formula  symmetry  case  functional  strain energy [meV per atom]  avg. in-plane stress (+ = tension) [GPa]
Ga3NAs2  I-4m2  +1.6% biaxial strain in the (001) plane  DFT (r2SCAN)  4.579  2.423